First-principles data

- barium platinum iridium oxide (Ba2PtIrO6) in #164: PBEsol (remark: the magnetic order is undecided) magnetic moment 0.00 μB/atom
- PbAl6P6Se2S24 in #1: r²SCAN+rVV10 magnetic moment 0.00 μB/atom
- SrC2 in Cmce: HSE06+D3 magnetic moment 0.00 μB/atom
- Mn-Fe-Ni compound MnFeNi8 in #83: r²SCAN magnetic moment 1.23 μB/atom
- magnesium scandium aluminum oxide (MgScAlO4) in #74: r²SCAN magnetic moment 0.00 μB/atom
- BaZnH(BO3) in #174: HSE06 magnetic moment 0.00 μB/atom
- barium thorium oxide (Ba6ThO8) in #225: r²SCAN magnetic moment 0.00 μB/atom
- B4AsP3 in I-42m: r²SCAN magnetic moment 0.00 μB/atom
- Ni3Mo5Si6N12F12 in #6: r²SCAN+rVV10 (remark: the magnetic order is undecided) magnetic moment 0.00 μB/atom
- K2TlAsTe3 in #198: r²SCAN+rVV10 magnetic moment 0.00 μB/atom
- ordered BeTe0.5Se0.5 in #122: HSE06 magnetic moment 0.00 μB/atom
- Mn-Be-Al compound MnBe2Al4 in #63: r²SCAN magnetic moment 0.21 μB/atom